With r2SCAN+rVV10, we obtain for Ti4O5(101) [I4/m]/antimony telluride (0001) [R-3m] a minimum atom–atom distance between film and substrate of 2.68 Å and an interfacial dipole of -1.04 eV.
Calculations on germanium(100) [Fd-3m] on a ruthenium ditelluride (100) [Pa-3] substrate with r2SCAN+rVV10 with HSE06 band edges yield a valence band offset of Ge with respect to RuTe2 of 1.17 eV and a conduction band offset of Ge with respect to RuTe2 of 1.14 eV.
With r2SCAN+rVV10, we obtain for P63/mmc Zr3Al3C5(0001) on R3m MoS2(0001) (remark: this method failed a lab check: work of separation) a W_sep of 1.72 J/m2.
With r2SCAN+rVV10, we obtain for LaPd3(111) [Pm-3m]/iron diphosphide (001) [Pnnm] (remark: this method failed a lab check: work of separation) a W_sep of 2.93 J/m2.
Calculations on Cu3Au(111) on Si2N2O(010) (sinoite structure) with r2SCAN+rVV10 with HSE06 band edges yield an electron barrier height of 4.38 eV.
Calculations on barium(110)/aluminium diboride-structured yttrium diboride (10−11) with r2SCAN+rVV10 yield a W_sep of 1.43 J/m2, a work of adhesion (lesser of the work of separation and twice the metal surface energy) of 0.80 J/m2, an equilibrium contact angle of 0 deg and an interfacial distance of 2.57 Å.
With r2SCAN+rVV10 with HSE06 band edges, we obtain for an YCo5(10-10) [P6/mmm]/dicalcium silicide (001) [Pnma] Schottky contact (remark: this method failed a lab check: a barrier's change between two metals on one substrate) an electron barrier height of 0.78 eV and a hole barrier height of -0.10 eV.
Calculations on tantalum in contact with In2AsP(001) with r2SCAN with HSE06 band edges (remark: this method failed a lab check: a barrier's change between two contacts on one III–V crystal; this method failed a lab check: a barrier's change between two nitrides or other such compounds on Si or Ge) yield an electron barrier height of 0.07 eV and a hole barrier height of 0.68 eV.
With DFT (r2SCAN), we obtain for crystalline Hf3MoC4 on amorphous ZrO2 with 4.5 O/nm² between them (remark: a learned potential made the glass; this method failed its lab check) an effective work function of 3.531 eV.
Calculations on iridium oxide (100) [P4_2/mnm]/calcium stannate (100) [Pnma] with r2SCAN+rVV10 yield a minimum atom–atom distance between film and substrate of 1.92 Å and an interfacial dipole of 1.62 eV.
Calculations on P6322 BaAl2O4(0001) on P63mc AlN(10-10) with r2SCAN+rVV10 with HSE06 band edges yield a valence band offset of BaAl2O4 with respect to AlN of -1.08 eV and a conduction band offset of BaAl2O4 with respect to AlN of -1.09 eV.
With r2SCAN+rVV10, we obtain for Pnnm Pd2B(110) on P21/c ZrO2(11-1) a minimum atom–atom distance between film and substrate of 2.16 Å and an interfacial dipole of 0.29 eV.
Calculations on the Si0.71875Ge0.28125/Si0.875Ge0.125 heterojunction on a (001) Si substrate with HSE06+SOC yield a conduction band offset of Si0.875Ge0.125 with respect to Si0.71875Ge0.28125 of -0.056 eV, a valence band offset of Si0.71875Ge0.28125 with respect to Si0.875Ge0.125 of 0.163 eV, a calculated bandgap of Si0.71875Ge0.28125 of 0.915 eV and a calculated bandgap of Si0.875Ge0.125 of 1.022 eV.
With r2SCAN with HSE06 band edges, we obtain for zirconium disilicide in contact with silicon(100), with interfacial Mo (remark: this method failed its lab check) an electron barrier height of 0.25 eV and a hole barrier height of 0.87 eV.
With DFT (r2SCAN), we obtain for AuCr on amorphous Al2O3 (remark: a learned potential made the glass; this method failed a lab check: effective work function on HfO₂) an effective work function of 4.564 eV.
Calculations on a crystalline W3HfC4/a-ZrO2 gate stack, with 7 O/nm² at the interface with DFT (r2SCAN) (remark: a learned potential made the glass) yield a vacuum WF of the gate electrode with the dielectric removed of 5.436 eV.
With r2SCAN+rVV10, we obtain for platinum(111)/hafnium oxide (110) (polar orthorhombic hafnia type) (remark: this method failed a lab check: a work of adhesion's change between two substrates) a W_sep of 1.69 J/m2, a work of adhesion (lesser of the work of separation and twice the metal surface energy) of 1.69 J/m2 and an equilibrium contact angle of 101 deg.
With HSE06+SOC, we obtain for the CdS0.1875Se0.5Te0.3125/Hg0.25Zn0.75Te heterojunction on a (001) GaSb substrate a conduction band offset of Hg0.25Zn0.75Te with respect to CdS0.1875Se0.5Te0.3125 of 0.700 eV, a valence band offset of CdS0.1875Se0.5Te0.3125 with respect to Hg0.25Zn0.75Te of -0.621 eV, a calculated bandgap of CdS0.1875Se0.5Te0.3125 of 1.200 eV and a calculated bandgap of Hg0.25Zn0.75Te of 1.279 eV.
Calculations on platinum silicide (101) [Pnma]/PtIn2(110) [Fm-3m] with r2SCAN+rVV10 yield a W_sep of 2.31 J/m2, a minimum atom–atom distance between film and substrate of 2.46 Å and a contact potential difference Φ(PtSi) − Φ(PtIn2) of 0.56 eV.
Calculations on gallium arsenide (110) [F-43m]/zirconium oxysulfide (110) [P2_13] with r2SCAN+rVV10 yield a W_sep of 1.22 J/m2, a minimum atom–atom distance between film and substrate of 2.43 Å and an interfacial dipole of 0.21 eV.
With r2SCAN+rVV10 with HSE06 band edges, we obtain for molybdenum ditelluride (0001) [P6_3/mmc] on a NaTmS2(0001) [R-3m] substrate (remark: 4f levels left out) a valence band offset of MoTe2 with respect to NaTmS2 of -0.49 eV and a conduction band offset of MoTe2 with respect to NaTmS2 of -2.45 eV.
Calculations on WTeSe on PdSe2 with r2SCAN+rVV10 with HSE06 band edges (remark: this method failed a lab check: barrier for holes) yield a valence band offset of PdSe2 with respect to WTeSe of -0.516 eV.
With r2SCAN+rVV10, we obtain for iridium(111) [Fm-3m]/Nb3Al2C(110) [P4_132] a W_sep of 4.94 J/m2, a minimum atom–atom distance between film and substrate of 2.39 Å and a contact potential difference Φ(Ir) − Φ(Nb3Al2C) of 1.61 eV.
Calculations on Mo0.5W0.5S2 on HfSe2 with r2SCAN+rVV10 with HSE06 band edges (remark: this method failed a lab check: barrier for holes) yield a valence band offset of HfSe2 with respect to Mo0.5W0.5S2 of 0.182 eV.